{"formula": "α-chromia", "case": "partner: Zn(0001), face: (0 1 2)", "xc": "r²SCAN", "work of adhesion to Zn(0001) by r2SCAN [J/m²]": 0.72, "wetting ratio with Zn(0001) by r2SCAN": 0.925, "energy of the interface with Zn(0001) by r2SCAN [J/m²]": 1.30}